Calculated properties

formula; space group; theory; random-phase approximation (RPA) formation energy E_f normalized per F atom [eV]
PbMnF6; Fm-3m, No. 225; derived from the RPA on formation and cohesion (on r²SCAN's orbitals); -3.21
ZnSnF6; R-3, No. 148; derived from the RPA on formation and cohesion (on r²SCAN's orbitals); -3.50
NaIrF5; C2/c; derived from the RPA on formation and cohesion (on r²SCAN's orbitals); -2.64